## cubic Nb (niobium) (Im-3m), Sb on Nb's site at the 1/2⟨111⟩ edge dislocation, Burgers vector 1/2⟨111⟩, line along ⟨112⟩, glide plane (110), one defect per 8.0 Å of line
GGA-PBEsol results
nearest-neighbor distance of Sb in the bulk: 2.90 Å
Löwdin partial charge of Sb in bulk material: -0.02 e